We ran DFT (r2SCAN) on La$_3$Y$_2$Sn$_3$ (space group P6$_3$/mcm) and found that its magnetization is 0.12 T and its spin polarisation P(E$_F$) is 20 %. We ran DFT (r2SCAN) on Cs4RhO5 (space group I4) and found that its NN Rh–O separation is 1.83 Å and its NN Cs–O separation is 2.88 Å. When Sc2ZrCo (space group Imm2) is calculated with DFT (r2SCAN), the NN Zr–Co separation is 2.60 Å and the NN Sc–Co separation is 2.65 Å. When CdSbSe$_2$Cl (space group C2/m) is calculated with r2SCAN+rVV10, the cell volume per atom is 26.2 A^3/atom. When ordered Hg$_{0.5}$Zn$_{0.5}$I (space group Cmme) is calculated with r2SCAN+rVV10, the energy separation between the two highest valence bands is 0.25 eV. When PtAu (space group Cmmm) is calculated with DFT (r2SCAN), the 5d-projected local density of states at the Fermi level per eV per platinum atom is 0.75 and the 5d-projected local density of states at the Fermi level per eV per gold atom is 0.13. When MgZrPd$_2$Al$_2$ (space group P-3m1) is calculated with DFT (r2SCAN), the imaginary dielectric function ε$_2$ (interband only) at 3 eV is 11 and the imaginary dielectric function ε$_2$ (interband only) at 5 eV is 7.1. We ran DFT (r2SCAN) on Sc$_3$CuSi$_3$ (space group C2/m) and found that its reflectance at a wavelength of 450 nm is 48 %, its reflectance at a wavelength of 550 nm is 47 %, its reflectance at a wavelength of 633 nm is 46 % and its reflectance at a wavelength of 650 nm is 46 %. We ran r2SCAN+rVV10 on ordered Rb$_{0.5}$Li$_{0.5}$SrI$_3$ (space group R3) and found that its cell volume per atom is 43.7 A^3/atom. When TlFeBr4 (space group I41/amd) is calculated with r2SCAN+U+rVV10, the ΔE$_f$ is -0.73 eV per atom. When GaSe$_2$ (space group P1) is calculated with hybrid DFT (HSE06), the computed electronic band gap is 2.03 eV. We ran r2SCAN+rVV10 on NbTe$_4$Br (space group C2/c) and found that its main component V$_{zz}$ of the EFG tensor at Nb is 4.60 ×10²¹ V/m², its η$_Q$(Nb) is 0.11, its magnitude of e²qQ/h at the Nb site is 35.6 MHz, its highest nuclear quadrupole resonance frequency of niobium is 5.93 MHz, its main component V$_{zz}$ of the EFG tensor at Br is -21.5 ×10²¹ V/m² and its η$_Q$(Br) is 0.09. We ran DFT (r2SCAN) on RbSrPdF6 (space group Imma) and found that its magnetic moment is 0.00 μB/atom. When Sr$_2$PtGe (space group P2$_1$/m) is calculated with DFT (r2SCAN), the Bader partial charge averaged over Sr sites is 1.34 e, the Bader partial charge averaged over Pt sites is -1.63 e and the Bader partial charge averaged over Ge sites is -1.05 e. We ran r2SCAN+rVV10 on TlHgInCl$_2$ (space group P2$_1$/m) and found that its effective mass of holes in a direction inclined at 7° to [10−1] is 0.77 m₀, its effective mass of holes in a direction inclined at 9° to [101] is 1.7 m₀ and its hole mass along the b-axis is 2.2 m₀. We ran r2SCAN+rVV10 on C$_{17}$H$_{16}$BrClN$_2$Pt (space group P-1) and found that its Bader partial charge averaged over N sites is -1.31 e, its Bader partial charge averaged over H sites is 0.08 e, its Bader partial charge averaged over Pt sites is 0.49 e, its Bader partial charge averaged over C sites is 0.10 e, its Bader partial charge averaged over Br sites is -0.10 e and its Bader partial charge averaged over Cl sites is -0.62 e. We ran DFT (r2SCAN) on LaAgBiO (space group P4/nmm) and found that its Re ε$_r$ at 633 nm wavelength is 5.6 and its imaginary relative permittivity (2nk) at 633 nm is 1.6. We ran GW (G0W0 from r2SCAN) on β-strontium imide and found that its computed electronic band gap is 3.87 eV. We ran r2SCAN shifted to the HSE06 gap on CsNbN$_2$ (space group Fd-3m) and found that its static refractive index n(0) is 2.46, its ε$_{inf}$ is 6.07, its RI at 589 nm is 2.75, its threshold energy for direct absorption of 1 per micrometer is 2.59 eV, its computed absorption onset energy minus bandgap is 0.02 eV and its threshold energy for direct absorption of 10 per micrometer is 2.87 eV. When CH4NaO7P2Sm (space group P21/c) is calculated with r2SCAN+rVV10 (remark: 4f levels left out), the E$_{hull}$ is 59 meV atom⁻¹ and the D$_{calc}$ is 3.65 g/cc. When Ba$_2$Pt$_4$AuIn$_3$ (space group P-4m2) is calculated with DFT (r2SCAN), the number of electrons in occupied 5s states per In atom is 1.4, the E$_F$-referenced center of mass of the occupied In 5s partial DOS is -5.77 eV, the number of electrons in occupied 5p states per In atom is 2.2 and the E$_F$-referenced center of mass of the occupied In 5p partial DOS is -3.08 eV. We ran DFT (r2SCAN) on EuZnH$_4$ (space group Pnma) and found that its E$_{hull}$ is 0.0 meV atom⁻¹, its E$_{coh}$ is 2.57 eV per atom and its D$_{calc}$ is 5.53 g/cc. When Y$_2$ScZnO (space group P4/mmm) is calculated with DFT (r2SCAN), the Re ε$_r$ at 633 nm wavelength is 2.2 and the imaginary relative permittivity (2nk) at 633 nm is 22. We ran DFT (r2SCAN) on Ti$_5$GaAs$_2$ (space group I4/mcm) and found that its magnitude of e²qQ/h at the As site is 63.2 MHz and its highest nuclear quadrupole resonance frequency of arsenic is 35.7 MHz.